Computed values

IrW3 (No. 223) was studied in SOGGA, where its density of states within about 0.2 eV of the Fermi level equals 0.989 states/eV per atom, its shear modulus (Hill average) equals 151.9 GPa, its Young's modulus (Hill average) equals 397.9 GPa, its elastic constant C11 equals 672.7 GPa, its elastic constant C12 equals 186.7 GPa and its elastic constant C44 equals 109.8 GPa.
NbZrSr2O6 (No. 12) was studied in SOGGA11, where its density of states within about 0.2 eV of the Fermi level equals 0.228 states/eV per atom.
Within r2SCAN+SOC, ZnRu5Hf4 (No. 123) (under an applied pressure of 10 GPa) is found to have a density of states within about 0.2 eV of the Fermi level of 0.319 states/eV per atom.
Within PBEsol+SOC, LiMgPdSn-type CoFeCrGe (-1.6% (001) biaxial strain) is found to have a density of states within about 0.2 eV of the Fermi level of 0.749 states/eV per atom, a largest spin moment on one atom of 1.685 μB and a largest orbital moment on one atom, in size of 0.026 μB.